Simulation summary

[DFT (PBE)] Mn2Fe2Co3Ni (P4/mmm): largest atom-resolved magnetic moment = 3.29 μB, saturation magnetization = 2.25 T, magnitude of the spin polarisation of the Fermi-level density of states = 17 %, E(lowest non-FM order) − E(FM) = 89 meV per magnetic atom
[DFT (r2SCAN)] UIr2Be2 (I4/mmm): E(lowest non-FM order) − E(FM) = -24 meV per magnetic atom
[DFT (r2SCAN)] Mn₃Rh₃Ir₂ (Cmmm, #65): theoretical density = 13.02 g/cm³, decomposition energy (negative if stable) = 40 meV atom⁻¹, cohesive energy = 5.34 eV per atom, DOS at EF = 1.05 per eV per atom
[DFT (r2SCAN)] GdZr₂Ir₃Sb₃ (Imm2, #44): volume per atom = 22 Å³/atom